{"formula": "S-for-N substitution at the (10-10) 180° domain wall of wurtzite-structure AlN", "case": "zigzag IDB*, defect charge +1 e, 1 defect/93 Å² of domain wall", "xc": "r2SCAN on r2SCAN+rVV10 geometries", "remark": "not checked against measurements; uncorrected for its images' field, which can attract the wall", "size of its energy difference between the two domains [eV]": 0.000}
{"formula": "a single Co adatom on Cu(100) under 3% of biaxial tension", "xc": "PBEsol", "remark": "the same calculation in r2SCAN+rVV10 missed its lab check on metal adatoms", "adsorption energy from the free atom (negative if bound) [eV]": -3.783}
{"formula": "polar orthorhombic (Pca21) Hf0.5Zr0.5O2 with Ca on 6.25% of the cation sites and Nb on 12.5% of the cation sites", "case": "stress-free, one quasi-random Hf13Zr13Nb4Ca2O64 cell", "xc": "LDA", "remark": "not checked against measurements", "Hill bulk modulus [GPa]": 216, "Hill shear modulus [GPa]": 106}
{"formula": "(NH2 + H)/AlN(10-10) (one Al-NH2 bond per top Al, one N-H bond per top N)", "case": "Si atom (in C3H9Si; bonded to 3 C, and to N of the surface) of the adsorbed product of the step N-H* + SiMe3(NMe2) → N-SiMe3* + HNMe2, at a coverage of 1.08/nm²", "xc": "PBEsol ΔSCF on r2SCAN+rVV10 geometries", "remark": "not checked against measurements; the product may have lower forms", "core-level Si 2p3/2 binding-energy shift (relative to Si bonded to N and 3 C in gaseous SiMe3(NMe2)) [eV]": -1.27}
{"formula": "gas-phase reaction Hf(CH3O)3Cp + B(OH)(OSiH3)2 → Hf(OB(OSiH3)2)(CH3O)3 + CpH", "case": "second reactant: a molecular model of boron's hydroxyl; surface modeled: silica", "xc": "r2SCAN-D4//ωB97X-D3(BJ)", "remark": "not checked against measurements", "reaction enthalpy at 298 K [kJ/mol]": -2.1}
{"formula": "single Mo adatom at a close-packed step on Mo(110) with Ag in every other edge site", "xc": "transition-state theory on RPBE with r2SCAN+rVV10's prefactor", "remark": "the same calculation in r2SCAN+rVV10 missed its lab check on barriers; the adatom is metastable, as it's lower once it enters or rearranges the surface; the added element's arrangement is assumed", "rate per path of hopping on the terrace (25 °C) [s⁻¹]": 36, "rate per path of hopping on the terrace (100 °C) [s⁻¹]": 5200, "rate per path of hopping on the terrace (250 °C) [s⁻¹]": 1.5e+06, "rate per path of hopping on the terrace (400 °C) [s⁻¹]": 3.4e+07}
{"formula": "solid Zr(C6H6NO)2(NMe2)2 (C6H6NO has SMILES Cc1cccc([O-])n1)", "case": "molecular crystal, sp. gr. P-1, Z(primitive) = 2, assumed isotypic with the Ti analogue", "xc": "rev-vdW-DF2", "density [g/cm³]": 1.466}
{"formula": "rutile-structured TiO2", "case": "(100) film at +2% biaxial strain, space group Pnn2", "xc": "r2SCAN+rVV10", "remark": "not checked against measurements", "strain energy relative to the stress-free cell [meV per formula unit]": 26.3, "mean in-plane stress (positive if tensile) [GPa]": 6.4}
{"formula": "Pt", "sg": "Fm-3m", "case": "interstitial F, most stable site, F next to 4 Pt, F taken from HF with release of H2", "xc": "PBEsol on rescaled r2SCAN geometries", "remark": "not checked against measurements; run without spin, though r2SCAN would give the crystal moments", "solution energy (without zero-point energy) [eV]": 5.65, "solution energy (with zero-point energy from r2SCAN) [eV]": 5.59}
{"formula": "Pd2In3", "sg": "P-3m1, No. 164", "case": "r²SCAN geometry", "xc": "r2SCAN + Boltzmann transport with a constant relaxation time", "remark": "this method missed its lab check on Hall coefficients for a constant mean free path", "ordinary weak-field Hall coefficient at 295 K (negative if electron-like) (field along a) [×10⁻¹⁰ m³/C]": 2.46, "ordinary weak-field Hall coefficient at 295 K (negative if electron-like) (field along c) [×10⁻¹⁰ m³/C]": 3.66, "ordinary weak-field Hall coefficient at 295 K (negative if electron-like) (averaged over directions) [×10⁻¹⁰ m³/C]": 2.86}
{"formula": "germanium (Ge)", "case": "K(Ge) center", "xc": "r2SCAN with HSE06 band edges + a hydrogenic model with r2SCAN's band mass", "remark": "an unsure finite-size correction; not converged with the cell's size; spin-orbit coupling matters here, and is left out; this method missed its lab check", "transition level above valence band (0/-1) [eV]": 0.01, "transition level below conduction band (0/-1) [eV]": 0.75}
{"formula": "single Rh atom adsorbed on Ni(111)", "xc": "transition-state theory on r2SCAN+rVV10 with RPBE's prefactor", "remark": "this method missed its lab check on barriers; only a scale, as the barrier is under 3 kT", "rate per path of hopping in the easiest direction (25 °C) [s⁻¹]": 2.6e+11, "rate per path of hopping in the easiest direction (100 °C) [s⁻¹]": 3.9e+11, "rate per path of hopping in the easiest direction (250 °C) [s⁻¹]": 6.1e+11, "rate per path of hopping in the easiest direction (400 °C) [s⁻¹]": 7.8e+11}